DFT results

Formula; Case; Functional; Remark; Co-adsorption energy of both molecules before reaction (negative if bound) [eV]
amorphous SiO2 carrying 2.1 O-bound trimethylsilyl groups and 2.1 OH on each square nanometer; etch step (*O)3Si(OH) + HF(g) + NH3(g) → (*O)2SiF(OH) + *OH + NH3(g) (HF breaking the Si-O back bond, with NH3 as the proton's relay), Si site with initial Si-O bond lengths of 1.60, 1.61, 1.62 and 1.65 Å, cleavage of the 1.61 Å bond, 1.45 nm² surface cell; RPBE//r2SCAN+rVV10; "not checked against measurements; a proton is already shared or passed in the adsorbed state; one patch of a glass that a learned potential made; one site of one small amorphous model"; -0.35